## TiMo2B2 (space group P4/mbm)
DFT (r2SCAN) results
Mo quadrupolar coupling constant CQ (absolute value): 0.806 MHz
highest ν_NQR(Mo): 0.242 MHz
B-site Vzz: -0.10 ×10²¹ V/m²
ηQ(B): 0.15
B quadrupolar coupling constant CQ (absolute value): 0.099 MHz
highest ν_NQR(B): 0.050 MHz

## Sr2Co2P2N (space group C2/m)
DFT (r2SCAN) results
Co quadrupolar coupling constant CQ (absolute value): 41.8 MHz
highest ν_NQR(Co): 8.56 MHz
P-site Vzz: -1.50 ×10²¹ V/m²
ηQ(P): 0.88
N-site Vzz: 0.80 ×10²¹ V/m²
ηQ(N): 0.95

## Mo2GeC (space group P63/mmc)
DFT (r2SCAN) results
Ge quadrupolar coupling constant CQ (absolute value): 73.4 MHz
highest ν_NQR(Ge): 12.2 MHz
C-site Vzz: 0.34 ×10²¹ V/m²
ηQ(C): 0.00

## Sc2Ru3Cu (space group R-3m)
DFT (r2SCAN) results
Ru quadrupolar coupling constant CQ (absolute value): 41.4 MHz
highest ν_NQR(Ru): 11.9 MHz
Cu-site Vzz: -3.93 ×10²¹ V/m²
ηQ(Cu): 0.00
Cu quadrupolar coupling constant CQ (absolute value): 20.9 MHz
highest ν_NQR(Cu): 10.5 MHz

## BaSr2Cd4 (space group Immm)
DFT (r2SCAN) results
Sr quadrupolar coupling constant CQ (absolute value): 3.72 MHz
highest ν_NQR(Sr): 0.613 MHz

## ZrTa2Ir2Ga2 (space group R-3m)
DFT (r2SCAN) results
Ta quadrupolar coupling constant CQ (absolute value): 658 MHz
highest ν_NQR(Ta): 141 MHz
Ga-site Vzz: 9.51 ×10²¹ V/m²
ηQ(Ga): 0.00
Ga quadrupolar coupling constant CQ (absolute value): 39.3 MHz
highest ν_NQR(Ga): 19.7 MHz

## KSr2IO6 (space group P21/c)
DFT (r2SCAN) results
Sr quadrupolar coupling constant CQ (absolute value): 42.4 MHz
highest ν_NQR(Sr): 6.51 MHz
I-site Vzz: 1.05 ×10²¹ V/m²
ηQ(I): 0.59
I quadrupolar coupling constant CQ (absolute value): 17.5 MHz
highest ν_NQR(I): 4.96 MHz

## Rb5AuOBr2 (space group Cmcm)
r2SCAN+rVV10 results
Br quadrupolar coupling constant CQ (absolute value): 20.7 MHz
highest ν_NQR(Br): 11.6 MHz

## CaCu9Zn2 (space group I41/amd)
DFT (r2SCAN) results
Zn quadrupolar coupling constant CQ (absolute value): 6.54 MHz
highest ν_NQR(Zn): 1.77 MHz

## Ta2InB (space group P63/mmc)
DFT (r2SCAN) results
In quadrupolar coupling constant CQ (absolute value): 386 MHz
highest ν_NQR(In): 64.3 MHz
B-site Vzz: 0.12 ×10²¹ V/m²
ηQ(B): 0.00
B quadrupolar coupling constant CQ (absolute value): 0.120 MHz
highest ν_NQR(B): 0.060 MHz

## VOBrCl (space group C2)
r2SCAN+U+rVV10 results
O quadrupolar coupling constant CQ (absolute value): 0.798 MHz
highest ν_NQR(O): 0.238 MHz
Br-site Vzz: -26.0 ×10²¹ V/m²
ηQ(Br): 0.23
Br quadrupolar coupling constant CQ (absolute value): 194 MHz
highest ν_NQR(Br): 97.9 MHz

## Ca3Zr2TaN6 (space group C2/m)
DFT (r2SCAN) results
Ta quadrupolar coupling constant CQ (absolute value): 112 MHz
highest ν_NQR(Ta): 23.8 MHz

## FrPaCl6 (space group R-3m)
r2SCAN+rVV10 results
Cl quadrupolar coupling constant CQ (absolute value): 6.25 MHz
highest ν_NQR(Cl): 3.26 MHz

## VMoFe2 (space group P4/mmm)
DFT (r2SCAN) results
Mo quadrupolar coupling constant CQ (absolute value): 0.555 MHz
highest ν_NQR(Mo): 0.167 MHz
Fe-site Vzz: -0.93 ×10²¹ V/m²
ηQ(Fe): 0.00

## Na2BiSbSe4 (space group I-4m2)
r2SCAN+rVV10 results
Sb quadrupolar coupling constant CQ (absolute value): 1.09 MHz
highest ν_NQR(Sb): 0.327 MHz

## Sr2MnInS5 (space group Cmc21)
DFT (r2SCAN) results
In quadrupolar coupling constant CQ (absolute value): 218 MHz
highest ν_NQR(In): 34.3 MHz

## CsCuCdS2 (space group Cmme)
r2SCAN+rVV10 results
S quadrupolar coupling constant CQ (absolute value): 3.14 MHz
highest ν_NQR(S): 1.62 MHz

## MnGeF6 (space group P21/c)
r2SCAN+U results
Ge quadrupolar coupling constant CQ (absolute value): 0.895 MHz
highest ν_NQR(Ge): 0.148 MHz

## La2CrPt3As4 (space group P-4m2)
DFT (r2SCAN) results
Cr quadrupolar coupling constant CQ (absolute value): 1.87 MHz
highest ν_NQR(Cr): 0.936 MHz

## YbMo2Al4 (space group I4/mmm)
DFT (r2SCAN) results
Al quadrupolar coupling constant CQ (absolute value): 10.9 MHz
highest ν_NQR(Al): 3.20 MHz

## CaCu8Zn4 (space group I4/mmm)
DFT (r2SCAN) results
Zn quadrupolar coupling constant CQ (absolute value): 9.03 MHz
highest ν_NQR(Zn): 2.41 MHz

## C13H12ClNO2 (space group P-1)
r2SCAN+rVV10 results
Cl quadrupolar coupling constant CQ (absolute value): 67.3 MHz
highest ν_NQR(Cl): 33.8 MHz

## ThReBr (space group P-3m1)
r2SCAN+rVV10 results
Br quadrupolar coupling constant CQ (absolute value): 7.90 MHz
highest ν_NQR(Br): 3.95 MHz

## Th2Au3Zn (space group Imm2)
DFT (r2SCAN) results
Zn quadrupolar coupling constant CQ (absolute value): 29.8 MHz
highest ν_NQR(Zn): 8.93 MHz

## (NH4)2ZnF4 (space group P21/c)
r2SCAN+rVV10 results
Zn quadrupolar coupling constant CQ (absolute value): 4.25 MHz
highest ν_NQR(Zn): 1.25 MHz

## Ti3Nb3Sb2 (space group R32)
DFT (r2SCAN) results
Nb quadrupolar coupling constant CQ (absolute value): 41.6 MHz
highest ν_NQR(Nb): 6.91 MHz
Sb-site Vzz: 0.49 ×10²¹ V/m²
ηQ(Sb): 0.00
Sb quadrupolar coupling constant CQ (absolute value): 6.49 MHz
highest ν_NQR(Sb): 1.95 MHz

## ScMgSn4 (space group I4/mcm)
DFT (r2SCAN) results
Mg quadrupolar coupling constant CQ (absolute value): 2.07 MHz
highest ν_NQR(Mg): 0.621 MHz
Sn-site Vzz: 11.6 ×10²¹ V/m²
ηQ(Sn): 0.12

## ScZrZn6 (space group Amm2)
DFT (r2SCAN) results
Zr quadrupolar coupling constant CQ (absolute value): 22.5 MHz
highest ν_NQR(Zr): 6.75 MHz

## Dy3CoGaS7 (space group P63)
DFT (r2SCAN) results
Ga quadrupolar coupling constant CQ (absolute value): 1.49 MHz
highest ν_NQR(Ga): 0.752 MHz

## PbInSbBr6 (space group P-31c)
r2SCAN+rVV10 results
Br quadrupolar coupling constant CQ (absolute value): 152 MHz
highest ν_NQR(Br): 87.8 MHz

## struvite-type RbMgPO4·6H2O
r2SCAN+rVV10 results
Mg quadrupolar coupling constant CQ (absolute value): 3.80 MHz
highest ν_NQR(Mg): 1.12 MHz
P-site Vzz: -0.77 ×10²¹ V/m²
ηQ(P): 0.85

## K2LiNbO4 (space group C2/m)
DFT (r2SCAN) results
Nb quadrupolar coupling constant CQ (absolute value): 38.2 MHz
highest ν_NQR(Nb): 6.36 MHz